Computed values

Within r2SCAN, orthorhombic CoSc2As (space group Amm2) ((010) plane strained biaxially by +2.4%) is found to have an electronic DOS in a window of about ±0.2 eV centered on the Fermi energy of 0.440 states/eV per atom, an average electron speed at the Fermi level of 2.044 10⁵ m/s, a total energy per atom referenced to zero strain of 10.18 meV per atom and an average in-plane normal stress (+ tensile, − compressive) of 4.205 GPa.